{"formula": "intermetallic Ba2Al", "sg": "P-62m", "xc": "r²SCAN", "electronic density of states near the Fermi level (within about 0.4 eV) [states/eV per atom]": 1.147}
{"formula": "Cd1 H1 K2 Sb1", "sg": "P2_1/m", "case": "(0 1 0) facet, film 7.2 angstroms in thickness", "xc": "BLYP+D3", "E_vac − E_CBM [eV]": 1.21}
{"formula": "intermetallic TiRhCu2", "sg": "I4/mmm", "case": "(1 0 0) facet, film 3.6 angstroms in thickness", "xc": "r²SCAN", "work function Φ [eV]": 4.19}
{"formula": "CsK2At3", "sg": "P-3m1", "xc": "r²SCAN", "formation enthalpy [eV/atom]": -1.75}
{"formula": "zinc-blende GaN", "case": "copper at the gallium position, 1 out of 16", "xc": "r²SCAN", "energy of substitution [eV]": 4.29}
{"formula": "intermetallic Sr2PdAg", "sg": "P2_1/m", "case": "(0 1 0) facet, film 4.6 angstroms in thickness", "xc": "r²SCAN", "remark": "doubtful", "electronic density of states near the Fermi level (within about 0.2 eV) [states/eV per atom]": 0.623}
{"formula": "Pb3Sn2HgSe6", "sg": "P-1", "case": "Al substituting for Pb (site 2 of 2), 1 in 9", "xc": "PET-OMAD-S (machine-learned potential)", "energy of substitution [eV]": -0.30}
{"formula": "Ti3WAl2C2", "sg": "P3m1", "xc": "r²SCAN", "electronic density of states near the Fermi level (within about 0.2 eV) [states/eV per atom]": 0.349}
{"formula": "Y2Ag2SeSTe2", "sg": "Cm", "xc": "r2SCAN+D3(BJ)", "atomic volume [Å³ per atom]": 26.0}
{"formula": "intermetallic TiAgAl2", "sg": "I-4m2", "case": "(1 0 0) facet, film 7.8 angstroms in thickness", "xc": "HSE", "electronic density of states near the Fermi level (within about 0.2 eV) [states/eV per atom]": 0.651}
{"formula": "Ni4S", "case": "(001) film, about 10 Å thick, with Pd for the outermost Ni", "xc": "WC", "electronic density of states near the Fermi level (within about 0.2 eV) [states/eV per atom]": 0.802}
{"formula": "scandium palladium silicide (Sc2PdSi2)", "case": "(100) slab, approximately 13 Å thick, indexed in the unit cell of the ordered structure", "xc": "GGA-PBEsol", "work function Φ [eV]": 3.68}
{"formula": "manganese sulfide (MnS2)", "sg": "P-3m1", "xc": "SCAN+rVV10", "net magnetization [μB per atom]": 1.00}
{"formula": "Ti2Se", "sg": "C2/m", "case": "(110) surface, 9.8 Å film", "xc": "rev-vdW-DF2", "electronic density of states near the Fermi level (within about 0.2 eV) [states/eV per atom]": 1.057}
{"formula": "C1 Si1", "sg": "Amm2", "case": "neutral antisite silicon on the carbon sublattice (next to 2 C), carbon-rich, 48 atoms/cell", "xc": "PET-OMat-S (machine-learned potential)", "defect formation energy [eV]": -0.48}
{"formula": "As1 C2 Hf4 Sb1", "sg": "P-6m2", "xc": "GGA-PBEsol", "electronic density of states near the Fermi level (within about 0.4 eV) [states/eV per atom]": 0.414}